DFT results

At the r²SCAN level, TaRh$_6$Zn$_5$ in #65 shows an E$_f$ of -0.58 eV/atom.

At the r²SCAN level, LuCu3Al2 in Cmmm shows an E$_f$ of -0.42 eV/atom.

According to r²SCAN, HoNiSb$_2$ in #129 has an E$_f$ of -0.74 eV/atom.

At the r²SCAN level, ordered La$_2$Ge$_{0.5}$Si$_{0.5}$ in #59 shows an E$_f$ of -0.59 eV/atom.

At the r²SCAN+rVV10 level, BaLaSe$_2$F in #129 shows an E$_f$ of -2.87 eV/atom.

According to r²SCAN, La$_3$Pt$_2$Zn$_4$ in #12 has an E$_f$ of -0.76 eV/atom.

According to r²SCAN+rVV10, Cs$_2$PaBr$_5$F in #107 has an E$_f$ of -2.24 eV/atom.

According to r²SCAN, Ba$_2$Pt$_4$CuGa$_3$ in #115 has an E$_f$ of -0.77 eV/atom.

According to r²SCAN, Sc$_2$CuAu$_3$ in #99 has an E$_f$ of -0.73 eV/atom.

At the r²SCAN level, Co6Zn5Ge in P2/m shows an E$_f$ of 0.02 eV/atom.

At the r²SCAN+rVV10 level, MnMo2Se4S2 in Cc shows an E$_f$ of -0.71 eV/atom.

At the r²SCAN level, Cu2MnTe2 in F-43m shows an E$_f$ of -0.25 eV/atom.

According to r²SCAN, V6ZnAl in Amm2 has an E$_f$ of -0.14 eV/atom.

At the r²SCAN level, Hf$_2$AlGe in #11 shows an E$_f$ of -0.61 eV/atom.

According to r²SCAN+rVV10, C$_{18}$H$_{16}$O$_3$ in #4 has an E$_f$ of -0.15 eV/atom.

According to r²SCAN, Co$_2$PS$_3$ in #4 has an E$_f$ of -0.50 eV/atom.

At the r²SCAN level, Ti$_8$NiAu$_3$ in #123 shows an E$_f$ of -0.35 eV/atom.

At the r²SCAN+rVV10 level, Cs$_2$AmCl$_6$ in #139 shows an E$_f$ of -2.22 eV/atom.

At the r²SCAN level, Gd$_2$Mn$_2$O$_5$S$_2$ in #139 shows an E$_f$ of -2.35 eV/atom.

At the r²SCAN level, Li2BaP4 in Fddd shows an E$_f$ of -0.79 eV/atom.

At the r²SCAN level, YMnB$_4$ in #55 shows an E$_f$ of -0.66 eV/atom.

At the r²SCAN level, HfZrPd6 in P63/mmc shows an E$_f$ of -0.87 eV/atom.

According to r²SCAN, Pd6Cu5Sn in Cmmm has an E$_f$ of -0.25 eV/atom.

According to r²SCAN, Sc$_6$MnSb$_2$ in #189 has an E$_f$ of -0.65 eV/atom.

At the r²SCAN level, Ag$_3$RuI$_2$F$_6$ in #12 shows an E$_f$ of -1.34 eV/atom.

According to r²SCAN, Ti$_3$Ge in #223 has an E$_f$ of -0.44 eV/atom.

According to r²SCAN, HfVCo4 in F-43m has an E$_f$ of -0.13 eV/atom.

At the r²SCAN level, Ca3Zn4Ge2 in C2/m shows an E$_f$ of -0.50 eV/atom.

At the r²SCAN level, Au$_5$Zn$_4$Ga in #123 shows an E$_f$ of -0.18 eV/atom.

According to r²SCAN+rVV10, CdGa$_2$Br$_2$Cl$_2$ in #12 has an E$_f$ of -0.87 eV/atom.

At the r²SCAN level, YSc$_2$In$_3$ in #123 shows an E$_f$ of -0.54 eV/atom.

According to r²SCAN+rVV10, CsK$_2$TlBr$_4$ in #10 has an E$_f$ of -1.71 eV/atom.